DFT results

| Formula | Symmetry | System | Method | Remark | Result |
|---|---|---|---|---|---|
| tetragonal W2Ir3Zn | #123 | neutral antisite tungsten on the zinc sublattice (WZn), calculated in a cell of 24 atoms | DFT (r2SCAN) | - | mean outward shift of the defect site's first shell of neighbours -0.007 Å; largest shift of a host atom 0.070 Å |
| tetragonal Tl2ZnSiTe4 | #121 | neutral vacant zinc site (VZn), calculated in a cell of 32 atoms | DFT (r2SCAN) | - | mean outward shift of the defect site's first shell of neighbours 0.133 Å; largest shift of a host atom 0.278 Å |
| cubic Nb6FeRh | #200 | neutral antisite niobium on the rhodium sublattice (NbRh), calculated in a cell of 32 atoms | DFT (r2SCAN) | - | mean outward shift of the defect site's first shell of neighbours 0.021 Å; largest shift of a host atom 0.023 Å |
| hexagonal Ti4GaC2S | #187 | neutral vacant titanium site (VTi) (site 1 of 2), calculated in a cell of 32 atoms | DFT (r2SCAN) | - | mean outward shift of the defect site's first shell of neighbours 0.095 Å; largest shift of a host atom 0.095 Å |
| tetragonal Ti4WIn3 | #123 | neutral vacant indium site (VIn) (13-fold site), calculated in a cell of 32 atoms | DFT (r2SCAN) | - | mean outward shift of the defect site's first shell of neighbours -0.073 Å; largest shift of a host atom 0.148 Å |
| triclinic ordered Si0.5Ge0.5 | #1 | neutral vacant germanium site (VGe) (site 2 of 7), calculated in a cell of 28 atoms | DFT (r2SCAN) | doubtful: a label or description may not fit the structure that was computed | mean outward shift of the defect site's first shell of neighbours -0.618 Å |
| rhombohedral BaCaBiBr | #166 | neutral vacant bismuth site (VBi), calculated in a cell of 32 atoms | DFT (r2SCAN) | - | mean outward shift of the defect site's first shell of neighbours -0.112 Å; largest shift of a host atom 0.156 Å |
| trigonal Mg3Cd2ZnSe6 | #156 | neutral vacant magnesium site (VMg) (site 1 of 3), calculated in a cell of 48 atoms | DFT (r2SCAN) | - | mean outward shift of the defect site's first shell of neighbours 0.000 Å; largest shift of a host atom 0.076 Å |
| trigonal Sn2Pt2S3Se5 | #156 | neutral vacant tin site (VSn) (site 2 of 2), calculated in a cell of 48 atoms | r2SCAN+rVV10 | - | mean outward shift of the defect site's first shell of neighbours 0.166 Å; largest shift of a host atom 0.505 Å |
| orthorhombic ordered In0.5Ga0.5N | #38 | neutral antisite indium on the gallium sublattice (InGa) (site 1 of 2), calculated in a cell of 32 atoms | hybrid DFT (HSE06) | - | mean outward shift of the defect site's first shell of neighbours 0.145 Å; largest shift of a host atom 0.166 Å |
| monoclinic CsRbSb2S4 | #5 | neutral vacant antimony site (VSb) (2-fold site), calculated in a cell of 32 atoms | DFT (r2SCAN) | - | mean outward shift of the defect site's first shell of neighbours 1.209 Å; largest shift of a host atom 2.821 Å |
| orthorhombic Sc4IrAl3 | #47 | neutral antisite iridium on the scandium sublattice (IrSc) (next to 4 Al, 4 Ir and 6 Sc), calculated in a cell of 32 atoms | DFT (r2SCAN) | - | mean outward shift of the defect site's first shell of neighbours -0.059 Å; largest shift of a host atom 0.201 Å |
| tetragonal Ba2YbTaO6 | #139 | neutral vacant barium site (VBa), calculated in a cell of 30 atoms | DFT (r2SCAN) | - | mean outward shift of the defect site's first shell of neighbours 0.076 Å; largest shift of a host atom 0.119 Å |
| tetragonal In4SbSe3 | #139 | neutral antisite antimony on the selenium sublattice (SbSe) (site 2 of 2), calculated in a cell of 32 atoms | DFT (r2SCAN) | - | mean outward shift of the defect site's first shell of neighbours 0.024 Å; largest shift of a host atom 0.061 Å |
| CsRbY2Se4 | P-6m2 | neutral Se vacancy (site 2 of 2), 32-atom cell | DFT (r2SCAN) | - | mean outward shift of the defect site's first shell of neighbours -0.003 Å; largest shift of a host atom 0.029 Å |
| orthorhombic MnCo3Ga2 | #65 | neutral antisite gallium on the manganese sublattice (GaMn), calculated in a cell of 24 atoms | DFT (r2SCAN) | - | mean outward shift of the defect site's first shell of neighbours 0.005 Å; largest shift of a host atom 0.056 Å |